Simulation summary

* ordered InAs0.8Sb0.2 (Cm), neutral indium interstitial (In_{i}), 30-atom supercell, referenced to the pure elements: r2SCAN (remark: doubtful) formation energy 2.54 eV
* Pt5S2Se3Te5 (P3m1), neutral vacant selenium site (Va_{Se}) (site 2 of 3), 60-atom supercell, referenced to the pure elements: r²SCAN+D3(BJ) formation energy 1.86 eV
* NiPtNb2 (P4/mmm), neutral vacant platinum site (Va_{Pt}), 32-atom supercell, referenced to the pure elements: r2SCAN formation energy 3.82 eV
* Ga7P2AsSb4 (R3m), neutral vacant phosphorus site (Va_{P}) (site 2 of 2), 42-atom supercell, referenced to the pure elements: r²SCAN+SOC (remark: doubtful: it includes the strain energy of another functional's geometry) formation energy 2.51 eV